Simulation summary

Crystal & Case & Theory & Remark & Segregation energy relative to a substitutional site in bulk Al$_3$Sc (negative = favorable segregation) [eV] \\
\hline
substitutional Al on the Sc sublattice at the L12 Al$_3$Sc Σ11[1$\bar{1}$0](113) STGB & substituting on the most open Sc site, one antisite atom per 1.11 nm² & r²SCAN & not checked against measurements & 0.02 \\